| crystal | case | method | remark | result |
|---|---|---|---|---|
| Ge dangling-bond centre with two Ge and one Si neighbours near the interface of SiO2 and relaxed Si0.25Ge0.75(001) | 0.5 Å into the Si0.25Ge0.75 from interface 2, total charge 0, reaction: Ge• + HF → Ge-F + H | LC-ωPBE | one path at one site in one model; a route with other bond changes is lower; not checked against measurements | ETS relative to neutral DB + HF(g) 2.01 eV |
| Si-centred dangling bond with three O neighbours near the interface between nitrided SiO2 and Si0.75Ge0.25(110) strained to Si | 6.1 Å into the amorphous SiO2 from interface 1, total charge 0, reaction: Si• + HF → Si-F + H | RPBE | one path at one site in one model; the released atom ends up bonded, not free; not checked against measurements | ETS relative to neutral DB + HF(g) 0.92 eV; FS energy referenced to the separated reactants, neutral dangling bond and gas-phase HF -1.47 eV |